First-principles data

Formula; Symmetry; System; Method; Result
BaPd2Sb2; P4/nmm; (111) surface; DFT (r2SCAN); vacuum work function 3.8 eV
FeNi2Pt; P4/mmm; -; DFT-PBEsol; "phonon-limited resistivity along the most conductive direction at 300 K 3.06 uOhm cm; mean spin polarisation of the phonon-limited current 90 %; magnitude of the mean phonon-limited current spin polarization 90 %; maximum spin polarization of the phonon-limited current over all directions 90 %"